When AlC2Ta4 (space group Cmcm) is calculated with DFT (r2SCAN), the calculated E_g is 0.00 eV.
When InS (space group Immm) is calculated with r²SCAN+rVV10, the energy separation between the two highest valence bands is 0.61 eV.
We ran r²SCAN+rVV10 on K3Sc2SbTe6 (space group C2/m) and found that its calculated smallest direct band-gap energy E_g,dir is 1.81 eV and its calculated fundamental gap including spin–orbit effects is 1.58 eV.
We ran r²SCAN+rVV10 shifted to the HSE06 gap on Cs3Sm2AcTe6 (space group C2/m) and found that its index of refraction at 589 nm for light polarized perpendicular to the ab-plane is 2.55, its refractive index at 589 nm for light polarized along b is 2.75 and its index of refraction along a at a wavelength of 589 nm is 2.75.